Computed values

## MgO, Mn atom occupying a Mg lattice site (Mn_Mg), charge +2, spin 3/2, about Oh symmetry, nucleus: O with 1 Mn at 1.93 Å and 5 Mg at 2.13 to 2.34 Å, 1.93 Å from the atom with the most spin, mean of 6 alike
HSE06 hybrid DFT results
isotropic part of the ¹⁷O hyperfine tensor: -0.52 MHz
¹⁷O anisotropic hfi parameter (A∥ − a)/2: 3.59 MHz
nuclear quadrupole coupling constant of ¹⁷O: -4.53 MHz
EFG asymmetry parameter η: 0.00
spin density integrated over the atom's Voronoi cell: -0.003 electrons
atomic p spin population ρ_p (PAW sphere): -0.011 electrons

## HfSiO4 in I41/amd, Cu on Hf's site, charge +1, spin 2, about C1 symmetry, nucleus: O with 1 Si at 1.63 Å, 1 Cu at 1.97 Å and 1 Hf at 2.28 Å, 1.97 Å from the atom with the most spin
PBEsol on HSE06 geometries results
remark: a lower, rearranged state exists
isotropic part of the ¹⁷O hyperfine tensor: -15.7 MHz
¹⁷O anisotropic hfi parameter (A∥ − a)/2: -5.16 MHz
spin density integrated over the atom's Voronoi cell: 0.154 electrons

## beta-Ga₂O₃, complex of a Fe atom occupying a Ga lattice site and a Li atom occupying a Ga lattice site (Fe_Ga–Li_Ga), charge -1, spin 2, on the Ga site with 4 O at a mean 1.84 Å and the Ga site with 6 O at a mean 2.00 Å, about C1 symmetry, nucleus: O with 1 Fe at 1.70 Å, 1 Ga at 2.03 Å and 1 Li at 2.09 Å, 1.7 Å from the atom with the most spin
DD-PBE0 on HSE06 geometries results
isotropic part of the ¹⁷O hyperfine tensor: -8.98 MHz
¹⁷O anisotropic hfi parameter (A∥ − a)/2: 12.9 MHz
nuclear quadrupole coupling constant of ¹⁷O: -7.94 MHz
spin density integrated over the atom's Voronoi cell: 0.059 electrons

## ferroelectric orthorhombic HfO₂, complex of a F atom occupying an O lattice site and a N atom occupying an O lattice site (F_O–N_O), charge +1, spin 1/2, on the O site with 3 Hf at a mean 2.10 Å and the O site with 3 Hf at a mean 2.10 Å, about C1 symmetry, nucleus: O with 3 Hf at 2.03 to 2.17 Å, 2.63 Å from the atom with the most spin
r2SCAN on HSE06 geometries results
remark: the electron may be partly the host's own; in a test radical the isotropic part was over 25% off the all-electron value
isotropic part of the ¹⁷O hyperfine tensor: -18.8 MHz
¹⁷O anisotropic hfi parameter (A∥ − a)/2: -8.75 MHz

## HfZrO₄ in #7, complex of a C atom occupying an O lattice site and a W atom occupying a Hf lattice site (C_O–W_Hf), polar orthorhombic phase, Hf and Zr in alternate (001) planes, charge +1, spin 1/2, on the O site with 2 Hf and 1 Zr at a mean 2.11 Å, about C1 symmetry, nucleus: O with 1 Hf at 2.14 Å, 2 Zr at 2.17 to 2.30 Å, 1 W at 2.18 Å and 1 O at 2.44 Å, 2.59 Å from the atom with the most spin
DD-PBE0 on HSE06 geometries results
remark: this charge is never the stable one
isotropic part of the ¹⁷O hyperfine tensor: -30.7 MHz
¹⁷O anisotropic hfi parameter (A∥ − a)/2: -11.1 MHz
nuclear quadrupole coupling constant of ¹⁷O: -3.50 MHz
spin density integrated over the atom's Voronoi cell: 0.071 electrons

## cubic Y₂O₃ in #206, complex of a Ge atom occupying an Y lattice site and a native O interstitial (Ge_Y–Oᵢ), charge 0, spin 1/2, on the Y site with 6 O at a mean 2.28 Å, about C1 symmetry, nucleus: O with 1 Ge at 1.81 Å and 3 Y at 2.33 to 2.44 Å, 4.92 Å from the atom with the most spin
HSE06 hybrid DFT results
remark: this charge is never the stable one
isotropic part of the ¹⁷O hyperfine tensor: -4.05 MHz
¹⁷O anisotropic hfi parameter (A∥ − a)/2: -2.61 MHz
nuclear quadrupole coupling constant of ¹⁷O: -4.82 MHz
EFG asymmetry parameter η: 0.04
spin density integrated over the atom's Voronoi cell: 0.014 electrons
s contribution to the site's PAW-sphere spin magnetisation: 0.001 electrons

## monoclinic ZrO₂, Hg atom occupying a Zr lattice site (Hg_Zr), charge -1, spin 1/2, about C1 symmetry, nucleus: O with 2 Zr at 2.01 to 2.10 Å and 1 Hg at 2.12 Å, 2.69 Å from the atom with the most spin
HSE06 hybrid DFT results
remark: this charge is never the stable one
isotropic part of the ¹⁷O hyperfine tensor: -51.4 MHz
¹⁷O anisotropic hfi parameter (A∥ − a)/2: -32.6 MHz
nuclear quadrupole coupling constant of ¹⁷O: -5.57 MHz
EFG asymmetry parameter η: 0.19
spin density integrated over the atom's Voronoi cell: 0.192 electrons
s contribution to the site's PAW-sphere spin magnetisation: 0.008 electrons

## rutile GeO2 in P42/mnm, Rh on Ge's site, charge 0, spin 1/2, about D2h symmetry, nucleus: O with 3 Ge at 1.87 to 1.92 Å, 3.46 Å from the atom with the most spin, mean of 4 alike
PBEsol on HSE06 geometries results
isotropic part of the ¹⁷O hyperfine tensor: 0.96 MHz
¹⁷O anisotropic hfi parameter (A∥ − a)/2: 0.40 MHz
nuclear quadrupole coupling constant of ¹⁷O: 7.71 MHz
spin density integrated over the atom's Voronoi cell: 0.003 electrons

## ZnO, complex of a Cu atom occupying a Zn lattice site and an In atom occupying a Zn lattice site (Cu_Zn–In_Zn), charge +1, spin 1/2, about C1 symmetry, nucleus: O with 2 Zn at 1.99 Å, 1 In at 2.03 Å and 1 Cu at 2.14 Å, 2.14 Å from the atom with the most spin
r2SCAN on HSE06 geometries results
remark: rough, as it's sensitive to the k-mesh; in a test radical the isotropic part was over 25% off the all-electron value
isotropic part of the ¹⁷O hyperfine tensor: 1.74 MHz
¹⁷O anisotropic hfi parameter (A∥ − a)/2: -1.87 MHz

## cassiterite (SnO₂), Tc atom occupying a Sn lattice site (Tc_Sn), charge +2, spin 1/2, about D2h symmetry, nucleus: O with 1 Tc at 1.89 Å and 2 Sn at 2.21 Å, 1.89 Å from the atom with the most spin, mean of 2 alike
DD-PBE0 on HSE06 geometries results
isotropic part of the ¹⁷O hyperfine tensor: 2.04 MHz
¹⁷O anisotropic hfi parameter (A∥ − a)/2: 2.49 MHz
nuclear quadrupole coupling constant of ¹⁷O: 2.78 MHz
spin density integrated over the atom's Voronoi cell: -0.021 electrons

## alpha-Al₂O₃, complex of a F atom occupying an O lattice site and a Ge atom occupying an Al lattice site (F_O–Ge_Al), charge +1, spin 1/2, about C1 symmetry, nucleus: O with 1 Ge at 1.88 Å and 3 Al at 1.89 to 2.05 Å, 1.88 Å from the atom with the most spin
r2SCAN on HSE06 geometries results
remark: this charge is never the stable one; in a test radical the isotropic part was over 25% off the all-electron value
isotropic part of the ¹⁷O hyperfine tensor: -7.42 MHz
¹⁷O anisotropic hfi parameter (A∥ − a)/2: -3.12 MHz

## rutile TiO₂ in #136, Y atom occupying a Ti lattice site (Y_Ti), charge 0, spin 1/2, about C1 symmetry, nucleus: O with 3 Ti at 2.11 to 2.17 Å, with the most spin
PBEsol on HSE06 geometries results
isotropic part of the ¹⁷O hyperfine tensor: -20.8 MHz
¹⁷O anisotropic hfi parameter (A∥ − a)/2: -79.0 MHz
nuclear quadrupole coupling constant of ¹⁷O: -6.96 MHz
spin density integrated over the atom's Voronoi cell: 0.549 electrons

## low quartz (SiO₂), complex of a Sn atom occupying a Si lattice site and a Cu interstitial defect (Sn_Si–Cuᵢ), charge +2, spin 1/2, about C1 symmetry, nucleus: O with 1 Si at 1.67 Å, 1 Cu at 1.87 Å and 1 Sn at 2.00 Å, 1.87 Å from the atom with the most spin
r2SCAN on HSE06 geometries results
remark: in a test radical the isotropic part was over 25% off the all-electron value
isotropic part of the ¹⁷O hyperfine tensor: -34.5 MHz
¹⁷O anisotropic hfi parameter (A∥ − a)/2: -14.2 MHz

## tetragonal SrTiO₃ in #140, Re atom occupying a Ti lattice site (Re_Ti), charge +2, spin 1/2, about C1 symmetry, nucleus: O with 1 Re at 1.84 Å, 1 Ti at 2.18 Å and 2 Sr at 2.75 Å, 1.84 Å from the atom with the most spin
DD-PBE0 on HSE06 geometries results
remark: some of the distortion may be the host's own
isotropic part of the ¹⁷O hyperfine tensor: 1.55 MHz
¹⁷O anisotropic hfi parameter (A∥ − a)/2: -1.72 MHz
nuclear quadrupole coupling constant of ¹⁷O: -0.66 MHz
spin density integrated over the atom's Voronoi cell: -0.015 electrons

## zircon-type ZrSiO₄, complex of a N atom occupying an O lattice site and a P atom occupying a Si lattice site (N_O–P_Si), charge +1, spin 1/2, about Cs symmetry, nucleus: O with 1 Si at 1.63 Å and 2 Zr at 2.12 to 2.32 Å, 2.82 Å from the atom with the most spin, mean of 2 alike
r2SCAN on HSE06 geometries results
remark: in a test radical the isotropic part was over 25% off the all-electron value
isotropic part of the ¹⁷O hyperfine tensor: -8.23 MHz
¹⁷O anisotropic hfi parameter (A∥ − a)/2: -4.74 MHz